Simulation summary

Y2Mn2O7 (Fd-3m) (+2% biaxial strain in the (110) plane) was studied in DFT-PBEsol, where its density equals 5.407 g/cm³, its mean distance to the nearest neighbour equals 1.976 Å, its shortest distance from Mn to its first shell of neighbours equals 1.892 Å, its longest distance from Mn to its first shell of neighbours equals 1.940 Å and its strain normal to the (110) plane equals -1.382 %.